Computed values

compound & space group & system & functional & remark & highest zone-center phonon frequency [cm-1] \\
\hline
PdAl2 & Fm-3m & +1.2% biaxial strain in the (001) plane & PET-MAD-S 1.6 (machine-learned potential) & without LO-TO splitting & 281 \\
InAl4As4P & No. 160 & - & r2SCAN & without LO-TO splitting & 438 \\
RuCoPbO6 & P312 & at 6 GPa & MACE-MPA-0 (machine-learned potential) & without LO-TO splitting & 595 \\
Ga2Al3P4As & Imm2 & at 2 GPa & r2SCAN & without LO-TO splitting & 478 \\